Computed values

## gas-phase dissociation Hf(tBu)Cl3 → HfCl3 + tBu
ωB97M-V//ωB97X-D3(BJ) results
remark: not checked against measurements
bond dissociation energy at 0 K: 2.99 eV